Computed values

Calculations on MnOF in Pnma (-1.5% biaxial strain in the (100) plane, other dimensions held) with rev-vdW-DF2 yield a mean nearest-neighbor separation of 1.894 Å, a distance from manganese to the closest atom in its first coordination shell of 1.893 Å and a d_max from Mn to its first coordination shell of 2.076 Å. With PBEsol, we obtain for Nb1 O6 Sr2 Ti1 in No. 123 (+1.5% biaxial strain parallel to (001), zero out-of-plane strain) a mean nearest-neighbor separation of 2.141 Å, a distance from oxygen to the closest atom in its first coordination shell of 1.968 Å and a d_max from O to its first coordination shell of 2.011 Å. Calculations on Se3 Te1 V1 W1 in No. 156 (with the lattice vectors of WMoSe₃Te) with rev-vdW-DF2 yield a mean nearest-neighbor separation of 2.553 Å and an average V-site bond length (6 nearest neighbors) of 2.544 Å. With PBE+D3(BJ), we obtain for Se6 Sn2 V1 in No. 164 (under +3.38% shear between [11̄00] and [0001]) a mean nearest-neighbor separation of 2.650 Å, a distance from selenium to the closest atom in its first coordination shell of 2.555 Å and a d_max from Se to its first coordination shell of 2.715 Å. With PBEsol, we obtain for MnOTe in Imm2 (+2% biaxial strain in the (001) plane, other dimensions held) a mean nearest-neighbor separation of 2.171 Å, a distance from tellurium to the closest atom in its first coordination shell of 2.696 Å and a d_max from Te to its first coordination shell of 2.706 Å. Calculations on Mg1 O4 V2 in No. 141 (+1% biaxial strain parallel to (001), zero out-of-plane strain) with PBEsol yield a mean nearest-neighbor separation of 1.972 Å, a distance from vanadium to the closest atom in its first coordination shell of 2.008 Å and a d_max from V to its first coordination shell of 2.031 Å. With PBEsol, we obtain for Ga3Al2P5 in R3m (on the lattice of Ga3Al2As5) a mean nearest-neighbor separation of 2.451 Å and an average P-site bond length (4 nearest neighbors) of 2.453 Å. Calculations on a freestanding sheet of ordered W₀.₅Mo₀.₅S₂ (with the lattice vectors of WMoSe₄) with PBE yield a mean nearest-neighbor separation of 2.444 Å, a vertical height h between the lowest and highest atoms of 3.048 Å and an average S-site bond length (3 nearest neighbors) of 2.449 Å. With PBE, we obtain for a sheet of Hf3TiSe4Te4 (on the lattice of Hf3ZrSe4Te4) a mean nearest-neighbor separation of 2.711 Å, a vertical height h between the lowest and highest atoms of 3.351 Å and an average Ti-site bond length (6 nearest neighbors) of 2.722 Å. With PBE, we obtain for Al1 Co4 O8 Si1 in No. 216 (+2.4% strain along [111], no Poisson relaxation) a mean nearest-neighbor separation of 1.821 Å, a distance from oxygen to the closest atom in its first coordination shell of 1.684 Å and a d_max from O to its first coordination shell of 1.797 Å. With rev-vdW-DF2, we obtain for Ag2 F12 Hf1 Mo1 in No. 65 (+2% strain along [010], no Poisson relaxation) a mean nearest-neighbor separation of 1.971 Å, a distance from silver to the closest atom in its first coordination shell of 2.252 Å and a d_max from Ag to its first coordination shell of 2.490 Å. With PBEsol, we obtain for BiScO₃ (bismuth scandate) in No. 221 (with the lattice vectors of BiAlO₃) a mean nearest-neighbor separation of 2.036 Å and an average Sc-site bond length (6 nearest neighbors) of 1.880 Å. With PBEsol, we obtain for Ag1 Ho1 S2 in No. 141 (with the lattice vectors of HoAgSe₂) a mean nearest-neighbor separation of 2.778 Å and an average S-site bond length (6 nearest neighbors) of 2.848 Å. With PBEsol, we obtain for Cd1 Cu1 O2 in No. 156 (+2.4% strain along [0001], no Poisson relaxation) a mean nearest-neighbor separation of 2.036 Å, a distance from oxygen to the closest atom in its first coordination shell of 1.923 Å and a d_max from O to its first coordination shell of 2.224 Å. Calculations on C3 Nb2 Si1 Ta2 in No. 160 (+1.5% strain along [0001], no Poisson relaxation) with LDA yield a mean nearest-neighbor separation of 2.254 Å, a distance from silicon to the closest atom in its first coordination shell of 2.816 Å and a d_max from Si to its first coordination shell of 3.105 Å. Calculations on Bi1 K2 O6 Ta1 in No. 123 (with the lattice vectors of K₂TaNbO₆) with r2SCAN yield a mean nearest-neighbor separation of 2.145 Å and an average Bi-site bond length (6 nearest neighbors) of 2.023 Å. Calculations on Al3 Cd5 in No. 38 (-1.5% biaxial strain parallel to (001), zero out-of-plane strain) with PBEsol yield a mean nearest-neighbor separation of 2.772 Å, a distance from cadmium to the closest atom in its first coordination shell of 2.796 Å and a d_max from Cd to its first coordination shell of 3.146 Å. Calculations on cristobalite-type boron phosphate in No. 82 (-1.5% strain along [110], no Poisson relaxation) with PBE yield a mean nearest-neighbor separation of 1.484 Å, a distance from oxygen to the closest atom in its first coordination shell of 1.472 Å and a d_max from O to its first coordination shell of 1.542 Å. Calculations on Hf3 Sc1 Si8 Ti4 in No. 6 (+2.4% biaxial strain parallel to (001), zero out-of-plane strain) with PBEsol yield a mean nearest-neighbor separation of 2.549 Å, a distance from hafnium to the closest atom in its first coordination shell of 2.681 Å and a d_max from Hf to its first coordination shell of 2.906 Å. Calculations on a freestanding sheet of Br2 Hf1 N2 Zr1 (in-plane uniaxial ε = +6%, ⊥ shortest lattice translation) with LDA yield a mean nearest-neighbor separation of 2.339 Å, a vertical height h between the lowest and highest atoms of 6.363 Å, a distance from bromine to the closest atom in its first coordination shell of 2.800 Å, a d_max from Br to its first coordination shell of 3.212 Å and a resulting in-plane strain in the transverse direction of -2.155 %. Calculations on 1T-niobium diselenide (-1.5% biaxial strain parallel to (0001), zero out-of-plane strain) with PBE+D3(BJ) yield a mean nearest-neighbor separation of 2.586 Å, a distance from selenium to the closest atom in its first coordination shell of 2.586 Å and a d_max from Se to its first coordination shell of 2.586 Å. With LDA, we obtain for Hf1 N2 O1 Ti2 in No. 107 (-4.5% biaxial strain parallel to (001), zero out-of-plane strain) a mean nearest-neighbor separation of 2.031 Å, a distance from oxygen to the closest atom in its first coordination shell of 2.066 Å and a d_max from O to its first coordination shell of 2.230 Å. Calculations on Al1 As3 Ga2 in No. 44 (+1.5% biaxial strain parallel to (001), zero out-of-plane strain) with r2SCAN yield a mean nearest-neighbor separation of 2.478 Å, a distance from aluminum to the closest atom in its first coordination shell of 2.477 Å and a d_max from Al to its first coordination shell of 2.481 Å. Calculations on a freestanding sheet of Cr1 Sn1 Te3 with PBEsol yield a mean nearest-neighbor separation of 2.737 Å, a vertical height h between the lowest and highest atoms of 3.427 Å, an a-axis length of 6.963 Å and an average Sn-site bond length (4 nearest neighbors) of 2.775 Å. Calculations on 4H-SiC in P63mc (+1% biaxial strain in the (10-10) plane, other dimensions held) with PBEsol yield a mean nearest-neighbor separation of 1.893 Å, a distance from silicon to the closest atom in its first coordination shell of 1.892 Å and a d_max from Si to its first coordination shell of 1.912 Å. Calculations on S2 Se1 Zn3 in No. 119 (-1.5% biaxial strain parallel to (001), zero out-of-plane strain) with r2SCAN yield a mean nearest-neighbor separation of 2.335 Å, a distance from zinc to the closest atom in its first coordination shell of 2.321 Å and a d_max from Zn to its first coordination shell of 2.407 Å. Calculations on a sheet of CdInAlO4 with PBE yield a mean nearest-neighbor separation of 1.972 Å, a vertical height h between the lowest and highest atoms of 7.697 Å, an a-axis length of 3.294 Å and an average O-site bond length (first coordination sphere) of 2.071 Å. With PBE, we obtain for YInN2 in R-3m (on the lattice of ScInN2) a mean nearest-neighbor separation of 2.300 Å and an average Y-site bond length (6 nearest neighbors) of 2.325 Å. With PBEsol, we obtain for a freestanding sheet of Se4 Ta1 W1 (with the lattice vectors of TaWS₄) a mean nearest-neighbor separation of 2.530 Å, a vertical height h between the lowest and highest atoms of 3.524 Å and an average Se-site bond length (3 nearest neighbors) of 2.542 Å. With PBEsol, we obtain for Hf4AlN3 in P63/mmc (on the lattice of Ti4AlN3) a mean nearest-neighbor separation of 2.184 Å and an average Hf-site bond length (first coordination sphere) of 2.122 Å. With PBEsol, we obtain for Al2 Hf1 Pd2 Zr1 in No. 189 (with the lattice vectors of HfZrNi₂Al₂) a mean nearest-neighbor separation of 2.566 Å and an average Pd-site bond length (first coordination sphere) of 2.608 Å. Calculations on Ge2 S1 Sn2 Te3 in No. 8 (+2% biaxial strain parallel to (010), zero out-of-plane strain) with PBE yield a mean nearest-neighbor separation of 2.833 Å, a distance from tin to the closest atom in its first coordination shell of 2.769 Å and a d_max from Sn to its first coordination shell of 3.436 Å.